- B1 MgO, Zn atom occupying a Mg lattice site, charge-neutral: PBEsol (partly with r2SCAN force constants) + T-matrix and Boltzmann transport (remark: the same calculation in r2SCAN missed its lab check) κ_lat(300 K) at a defect concentration of 1×10¹⁷ cm⁻³ 54.2 W/m·K, lattice thermal conductivity at 300 K for a defect concentration of 1 × 10¹⁸ cm⁻³ 54.1 W/m·K, lattice thermal conductivity at 300 K for a defect concentration of 1 × 10¹⁹ cm⁻³ 52.8 W/m·K, lattice heat conductivity for 1 × 10²⁰ defects per cubic centimetre at 300 K 46.0 W/m·K, lattice thermal conductivity at 300 K for a defect concentration of 1 × 10²¹ cm⁻³ 28.2 W/m·K
- wurtzite ZnO [P63mc], interstitial F, charge -1, no free-carrier scattering, averaged over directions: HSE06 (partly with r2SCAN force constants) + T-matrix and Boltzmann transport (remark: the same calculation in r2SCAN missed its lab check on dopants that give free carriers; the defect's scattering is probably a little low) κ_lat(300 K) at a defect concentration of 1×10¹⁷ cm⁻³ 54.1 W/m·K, lattice thermal conductivity at 300 K for a defect concentration of 1 × 10¹⁸ cm⁻³ 54.0 W/m·K, lattice thermal conductivity at 300 K for a defect concentration of 1 × 10¹⁹ cm⁻³ 52.5 W/m·K, lattice heat conductivity for 1 × 10²⁰ defects per cubic centimetre at 300 K 42.4 W/m·K, lattice thermal conductivity at 300 K for a defect concentration of 1 × 10²¹ cm⁻³ 19.7 W/m·K
- corundum (Al2O3), Au atom occupying an Al lattice site, q = -2, Au relaxed off-site, no electron–phonon scattering, defect density 1e20 cm⁻³, isotropic average: PBEsol (partly with r2SCAN force constants) + T-matrix and Boltzmann transport (remark: the same calculation in r2SCAN missed its lab check on dopants that give free carriers; the defect's scattering is probably a little low) κ_lat at 300 K with boundary scattering (L = 20 nm) 9.96 W/m·K, κ_lat at 300 K with boundary scattering (L = 100 nm) 14.9 W/m·K, κ_lat at 300 K with boundary scattering (L = 1000 nm) 19.7 W/m·K
- monoclinic HfO2 [P21/c], As on Hf's site, charge -1, no free-carrier scattering, 1e20 defects/cm³, axes a < b < c: r2SCAN + T-matrix and Boltzmann transport (remark: this method missed its lab check on dopants that give free carriers; the defect's scattering is probably a little low; the host's anharmonic force constants fit less well than usual) lattice thermal conductivity along the a axis at 300 K 11.8 W/m·K, lattice contribution to the thermal conductivity along [010] at 300 K 13.1 W/m·K, phonon thermal conductivity normal to the (001) plane at 300 K 10.1 W/m·K
- wurtzite BeO [P6_3mc], Li atom occupying a Be lattice site, -1 charge state, 1 × 10²⁰ defects per cm³, excluding scattering by free carriers, isotropic average: r2SCAN + T-matrix and Boltzmann transport (remark: this method missed its lab check on dopants that give free carriers; the defect's scattering is probably a little low) κ_lat at 300 K with boundary scattering (L = 20 nm) 47.5 W/m·K, κ_lat at 300 K with boundary scattering (L = 100 nm) 112 W/m·K, κ_lat at 300 K with boundary scattering (L = 1000 nm) 189 W/m·K
- cubic BAs [F-43m], Sn atom occupying a B lattice site, [defect] = 1×10²⁰ cm⁻³, q = +1, ignoring scattering from mobile carriers: HSE06 (partly with r2SCAN force constants) + T-matrix and Boltzmann transport (remark: the same calculation in r2SCAN missed its lab check on dopants that give free carriers; from a small supercell, whose images affect the defect strongly) lattice thermal conductivity κ_L at 300 K in the mass-only approximation for defect scattering 155 W/m·K, lattice thermal conductivity κ_L at 300 K including only the force-constant perturbation of the defect 202 W/m·K
- β-Ga2O3, Ti atom occupying a Ga lattice site, 1×10²⁰ defects per cm³ on octahedral gallium sites, each of charge +1, ignoring scattering by free electrons and holes, mean over crystal directions: r2SCAN + T-matrix and Boltzmann transport (remark: this method missed its lab check on dopants that give free carriers; the change in the bonds probably reaches beyond the atoms calculated) lattice thermal conductivity κ_L at 300 K in the mass-only approximation for defect scattering 18.5 W/m·K
- 3C-SiC, Pt atom occupying a C lattice site, charge-neutral: PBEsol (partly with r2SCAN force constants) + T-matrix and Boltzmann transport (remark: the same calculation in r2SCAN missed its lab check; from a small supercell, whose images affect the defect strongly) κ_lat(300 K) at a defect concentration of 1×10¹⁷ cm⁻³ 479 W/m·K, lattice thermal conductivity at 300 K for a defect concentration of 1 × 10¹⁸ cm⁻³ 452 W/m·K, lattice thermal conductivity at 300 K for a defect concentration of 1 × 10¹⁹ cm⁻³ 339 W/m·K, lattice heat conductivity for 1 × 10²⁰ defects per cubic centimetre at 300 K 137 W/m·K
- wurtzite InN [P63mc], interstitial H, charge +1, no free-carrier scattering, 1e20 defects/cm³, averaged over directions: r2SCAN + T-matrix and Boltzmann transport (remark: this method missed its lab check on dopants that give free carriers; the defect's scattering is probably a little low; rough, as an atom is too loosely held to be harmonic) κ_lat at 300 K with defect-induced IFC changes alone (defect mass set to zero) 64.0 W/m·K
- cubic InP [F-43m], Ti atom occupying an In lattice site, [defect] = 1×10²⁰ cm⁻³, q = +1, ignoring scattering from mobile carriers: PBEsol (partly with r2SCAN force constants) + T-matrix and Boltzmann transport (remark: the same calculation in r2SCAN missed its lab check on dopants that give free carriers; the defect's scattering is probably a little low) lattice thermal conductivity κ_L at 300 K including only the force-constant perturbation of the defect 24.9 W/m·K
- zinc blende AlAs [F-43m], O atom occupying an As lattice site, +1 charge state, O displaced from the lattice site on relaxation, without phonon–carrier scattering: HSE06 (partly with r2SCAN force constants) + T-matrix and Boltzmann transport (remark: the same calculation in r2SCAN missed its lab check on dopants that give free carriers; the defect's scattering is probably a little low) κ_lat(300 K) at a defect concentration of 1×10¹⁷ cm⁻³ 99.7 W/m·K, lattice thermal conductivity at 300 K for a defect concentration of 1 × 10¹⁸ cm⁻³ 96.2 W/m·K, lattice thermal conductivity at 300 K for a defect concentration of 1 × 10¹⁹ cm⁻³ 74.0 W/m·K, lattice heat conductivity for 1 × 10²⁰ defects per cubic centimetre at 300 K 32.3 W/m·K, lattice thermal conductivity at 300 K for a defect concentration of 1 × 10²¹ cm⁻³ 11.1 W/m·K
- Ge-I, substitutional Te, [defect] = 1×10²⁰ cm⁻³, q = +2, ignoring scattering from mobile carriers: PBEsol (partly with r2SCAN force constants) + T-matrix and Boltzmann transport (remark: the same calculation in r2SCAN missed its lab check on dopants that give free carriers; from a small supercell, whose images affect the defect strongly; the host's gap nearly or wholly closes in this functional) lattice thermal conductivity κ_L at 300 K in the mass-only approximation for defect scattering 43.1 W/m·K, lattice thermal conductivity κ_L at 300 K including only the force-constant perturbation of the defect 42.0 W/m·K
- rutile GeO2, Sb atom occupying a Ge lattice site, direction-averaged, defect charge +1, carrier-phonon scattering not included: r2SCAN + T-matrix and Boltzmann transport (remark: this method missed its lab check on dopants that give free carriers; the defect's scattering is probably a little low) κ_lat(300 K) at a defect concentration of 1×10¹⁷ cm⁻³ 53.5 W/m·K, lattice thermal conductivity at 300 K for a defect concentration of 1 × 10¹⁸ cm⁻³ 53.5 W/m·K, lattice thermal conductivity at 300 K for a defect concentration of 1 × 10¹⁹ cm⁻³ 52.9 W/m·K, lattice heat conductivity for 1 × 10²⁰ defects per cubic centimetre at 300 K 48.5 W/m·K, lattice thermal conductivity at 300 K for a defect concentration of 1 × 10²¹ cm⁻³ 32.4 W/m·K
- wurtzite GaN [P6_3mc], Cl atom occupying a N lattice site, +2 charge state, 1 × 10²⁰ defects per cm³, excluding scattering by free carriers, isotropic average: HSE06 (partly with r2SCAN force constants) + T-matrix and Boltzmann transport (remark: the same calculation in r2SCAN missed its lab check on dopants that give free carriers; the defect's scattering is probably a little low) lattice thermal conductivity κ_L at 300 K including only the force-constant perturbation of the defect 129 W/m·K
- wurtzite AlN [P63mc], Ba on Al's site, charge -1, no free-carrier scattering, 1e20 defects/cm³, averaged over directions: r2SCAN + T-matrix and Boltzmann transport (remark: this method missed its lab check on dopants that give free carriers; the defect's scattering is probably a little low) κ_lat at 300 K with boundary scattering (L = 20 nm) 26.6 W/m·K, κ_lat at 300 K with boundary scattering (L = 100 nm) 51.4 W/m·K, κ_lat at 300 K with boundary scattering (L = 1000 nm) 72.5 W/m·K
- c-In2O3, F atom occupying an O lattice site, [defect] = 1×10²⁰ cm⁻³, q = +1, ignoring scattering from mobile carriers: r2SCAN + T-matrix and Boltzmann transport (remark: this method missed its lab check on dopants that give free carriers; the defect's scattering is probably a little low; the change in the bonds probably reaches beyond the atoms calculated) κ_lat at 300 K with boundary scattering (L = 20 nm) 3.71 W/m·K, κ_lat at 300 K with boundary scattering (L = 100 nm) 6.23 W/m·K, κ_lat at 300 K with boundary scattering (L = 1000 nm) 10.5 W/m·K
- beta-Si3N4, C atom occupying a Si lattice site, q = -2, C relaxed off-site, no electron–phonon scattering, defect density 1e20 cm⁻³, isotropic average: r2SCAN + T-matrix and Boltzmann transport (remark: this method missed its lab check on dopants that give free carriers; the defect's scattering is probably a little low; this method makes the pure crystal's conductivity far too high) lattice thermal conductivity κ_L at 300 K including only the force-constant perturbation of the defect 111 W/m·K
- zinc blende AlP [F-43m], interstitial H, [defect] = 1×10²⁰ cm⁻³, q = +1, ignoring scattering from mobile carriers: HSE06 (partly with r2SCAN force constants) + T-matrix and Boltzmann transport (remark: the same calculation in r2SCAN missed its lab check on dopants that give free carriers; the defect's scattering is probably a little low; rough, as an atom is too loosely held to be harmonic) κ_lat at 300 K with boundary scattering (L = 20 nm) 11.1 W/m·K, κ_lat at 300 K with boundary scattering (L = 100 nm) 21.5 W/m·K, κ_lat at 300 K with boundary scattering (L = 1000 nm) 31.7 W/m·K
- zinc blende BN, P atom occupying a B lattice site, +2 charge state, excluding phonon scattering by free carriers: HSE06 (partly with r2SCAN force constants) + T-matrix and Boltzmann transport (remark: the same calculation in r2SCAN missed its lab check on dopants that give free carriers; the defect's scattering is probably a little low) κ_lat(300 K) at a defect concentration of 1×10¹⁷ cm⁻³ 904 W/m·K, lattice thermal conductivity at 300 K for a defect concentration of 1 × 10¹⁸ cm⁻³ 894 W/m·K, lattice thermal conductivity at 300 K for a defect concentration of 1 × 10¹⁹ cm⁻³ 818 W/m·K, lattice heat conductivity for 1 × 10²⁰ defects per cubic centimetre at 300 K 544 W/m·K, lattice thermal conductivity at 300 K for a defect concentration of 1 × 10²¹ cm⁻³ 246 W/m·K
- zinc blende GaAs [F-43m], Se atom occupying an As lattice site, +1 charge state, excluding phonon scattering by free carriers: PBEsol (partly with r2SCAN force constants) + T-matrix and Boltzmann transport (remark: the same calculation in r2SCAN missed its lab check on dopants that give free carriers; the defect's scattering is probably a little low) κ_lat(300 K) at a defect concentration of 1×10¹⁷ cm⁻³ 35.9 W/m·K, lattice thermal conductivity at 300 K for a defect concentration of 1 × 10¹⁸ cm⁻³ 35.9 W/m·K, lattice thermal conductivity at 300 K for a defect concentration of 1 × 10¹⁹ cm⁻³ 35.5 W/m·K, lattice heat conductivity for 1 × 10²⁰ defects per cubic centimetre at 300 K 32.7 W/m·K, lattice thermal conductivity at 300 K for a defect concentration of 1 × 10²¹ cm⁻³ 21.8 W/m·K
- zinc blende BP, interstitial As, -1 charge state, excluding phonon scattering by free carriers: HSE06 (partly with r2SCAN force constants) + T-matrix and Boltzmann transport (remark: the same calculation in r2SCAN missed its lab check on dopants that give free carriers; from a small supercell, whose images affect the defect strongly) κ_lat(300 K) at a defect concentration of 1×10¹⁷ cm⁻³ 528 W/m·K, lattice thermal conductivity at 300 K for a defect concentration of 1 × 10¹⁸ cm⁻³ 479 W/m·K, lattice thermal conductivity at 300 K for a defect concentration of 1 × 10¹⁹ cm⁻³ 323 W/m·K, lattice heat conductivity for 1 × 10²⁰ defects per cubic centimetre at 300 K 140 W/m·K
- cubic diamond (C), substitutional Sc, +1 charge state, excluding phonon scattering by free carriers: PBEsol (partly with r2SCAN force constants) + T-matrix and Boltzmann transport (remark: the same calculation in r2SCAN missed its lab check on dopants that give free carriers; rough, as it's largely extrapolated to long waves; rough, as its electronic state depends on the k-points; rough, as it relaxed to another structure than r2SCAN's; that move may be an artifact of one k-point; rough, as its distortion may be an artifact of one k-point) lattice thermal conductivity at 300 K for a defect concentration of 1 × 10²¹ cm⁻³ 144 W/m·K
- GaInZnO4 [R3m], W atom occupying a Zn lattice site, ordered structure, +4 charge state, defect concentration 1×10²⁰ cm⁻³, electron-phonon scattering neglected: r2SCAN + T-matrix and Boltzmann transport (remark: this method missed its lab check on dopants that give free carriers; the defect's scattering is probably a little low; the real, disordered material conducts heat much less well) κ_L (⊥ c, 300 K) 16.1 W/m·K, c-axis lattice thermal conductivity κ_L at 300 K 13.2 W/m·K
- zinc-blende InAs [F-43m], Sb on In's site, charge +2, no free-carrier scattering: HSE06 (partly with r2SCAN force constants) + T-matrix and Boltzmann transport (remark: the same calculation in r2SCAN missed its lab check on dopants that give free carriers; the defect's scattering is probably a little low) κ_lat(300 K) at a defect concentration of 1×10¹⁷ cm⁻³ 27.3 W/m·K, lattice thermal conductivity at 300 K for a defect concentration of 1 × 10¹⁸ cm⁻³ 27.2 W/m·K, lattice thermal conductivity at 300 K for a defect concentration of 1 × 10¹⁹ cm⁻³ 26.4 W/m·K, lattice heat conductivity for 1 × 10²⁰ defects per cubic centimetre at 300 K 22.0 W/m·K, lattice thermal conductivity at 300 K for a defect concentration of 1 × 10²¹ cm⁻³ 13.1 W/m·K